Simulation summary

2H-molybdenum disulfide (P63/mmc), substitutional tantalum impurity at the molybdenum site neighboring a substitutional nitrogen impurity at the sulfur site, 2H polytype, at the measured lattice, charge -1, Cs symmetry, local vibrational mode: the 2nd highest of 3 by HSE06 → harmonic frequency ω 598 1/cm
MoBr4 adsorbed on Si-terminated tetragonal MoSi2(112) precovered with 6.5 CH3 per nm², 1.24 nm² surface supercell by rev-vdW-DF2 (remark: the layer has a lower arrangement that the search missed; may include a further rebuilding of the surface; a rough estimate, and no saddle; the path's top lies elsewhere) → energy for the molecule to squeeze through the adlayer, with the gas-phase molecule as zero 0.45 eV